Task: estimate the HSE06+D3 result for S in C2/c.
Answer: lattice constant a 12.84 Å, lattice constant b 10.53 Å, lattice constant c 8.719 Å, density 1.897 g/cm³, mean distance to the nearest neighbour 2.027 Å and β of the conventional cell 107.9 °
Experimentally, S (rhombic, Fddd) has a density of 2.08 g/cm³.

Q: What does r²SCAN give for Na2Hg2CaBi2 in R-3m (+2% biaxial strain in the (0001) plane, other dimensions held)?
A: The density of states within about 0.2 eV of the Fermi level is 0.322 states/eV per atom, the energy relative to the unstrained cell is 5.564 meV/atom and the mean in-plane stress, positive in tension is 1.460 GPa.